Calculated properties

amorphous SiO2 with 4.1 Si-CH3 groups/nm², surface Si atom (bonded to 2 O and C, and to O of the adsorbate; 1.8 Å below the adsorbate-free surface's top heavy atom) beside reacted butanal (turned into C5H11O (with CH3 from the slab, on Si)), surface coverage 0.69 nm⁻² by r2SCAN+rVV10 (remark: one small patch, and a learned potential made the glass; other products may be lower) → minimum Si–O bond length 1.63 angstrom, longest Si–O bond length 1.64 angstrom, bond length d(Si-C) 1.84 angstrom, d(Si–O_ads) 1.62 angstrom